Computed values

Within r2SCAN shifted to the HSE06 gap, KLi2AsS4 (I-42m, No. 121) is found to have a refractive index at 589 nm (E ⊥ c) of 2.16 and an index of refraction for c-polarized light (589 nm) of 2.12.